Calculated properties

compound  space group  functional  result  measured
cubic ScN  -  GGA-PBEsol  Voigt–Reuss–Hill shear modulus 167.0 GPa; isotropic Young's modulus in the Voigt–Reuss–Hill (VRH) scheme 397.4 GPa; stiffness matrix element C11 428.3 GPa; stiffness matrix element C12 106.3 GPa; stiffness matrix element C44 171.1 GPa; Poisson's ratio (Hill) 0.190  -
In5 P4 Sb1  No. 44  PET-MAD-S 1.6 (machine-learned potential)  Voigt–Reuss–Hill shear modulus 27.83 GPa; isotropic Young's modulus in the Voigt–Reuss–Hill (VRH) scheme 72.18 GPa; Poisson's ratio (Hill) 0.297; empirical Vickers hardness estimate 4.202 GPa; vL (polycrystal) 4.397 km/s; speed of sound (shear waves, polycrystal) 2.364 km/s  -
WZ InAs  -  LDA  Voigt–Reuss–Hill shear modulus 27.00 GPa; isotropic Young's modulus in the Voigt–Reuss–Hill (VRH) scheme 70.34 GPa; stiffness matrix element C11 98.36 GPa; stiffness matrix element C12 45.14 GPa; stiffness matrix element C13 33.04 GPa; stiffness matrix element C33 115.6 GPa  InAs (F-43m): shear modulus 28 GPa, Young's modulus 74 GPa
CoCu2Al  R-3m  PET-OMat-S (machine-learned potential)  Voigt–Reuss–Hill shear modulus 46.83 GPa; isotropic Young's modulus in the Voigt–Reuss–Hill (VRH) scheme 126.3 GPa; stiffness matrix element C11 204.0 GPa; stiffness matrix element C12 112.3 GPa; stiffness matrix element C13 93.53 GPa; stiffness matrix element C33 241.4 GPa  -